Calculated properties

DFT-HSE06 run on TaSTe (space group F-43m) finished: ΔE_f = -0.75 eV per atom
DFT-r2SCAN run on CuY2O4 (space group I4/mmm) finished: ΔE_f = -2.96 eV per atom
DFT-r2SCAN run on Na3BrI2 (space group Cc), P1 ordered phase, 56% dissimilar pairs (remark: doubtful: it includes the strain energy of another functional's geometry) finished: ΔE_f = -1.62 eV per atom
DFT-PBEsol run on AlCo2Fe2 (space group R-3m) finished: ΔE_f = -0.24 eV per atom
DFT (LDA) run on Al4Pd2Mn (space group R-3m) (remark: doubtful: it includes the strain energy of another functional's geometry) finished: ΔE_f = -0.61 eV per atom
DFT-HSE06 run on Zr3TiSb4 (space group P-3m1) (remark: doubtful: it includes the strain energy of another functional's geometry) finished: ΔE_f = -0.72 eV per atom
PET-OMat-S (machine-learned potential) run on In3Al2Sb2As3 (space group Imm2) finished: ΔE_f = -0.22 eV per atom
PET-MAD-S 1.6+D3(BJ) (machine-learned potential) run on ordered AuAl0.5Ga0.5Se2 (space group I222) finished: ΔE_f = -0.56 eV per atom
DFT-r2SCAN run on Zr2VW3 (space group P4/mmm) finished: ΔE_f = 0.23 eV per atom
MS2 run on Y2Sc2Ge2N (space group I4/mmm) (remark: doubtful: it includes the strain energy of another functional's geometry) finished: ΔE_f = -1.27 eV per atom
DFT-PBEsol run on Ni2USi2 (space group P4/nmm) (remark: not the ground state) finished: ΔE_f = -0.61 eV per atom
DFT-r2SCAN run on CsBS2 (space group Immm) finished: ΔE_f = -1.02 eV per atom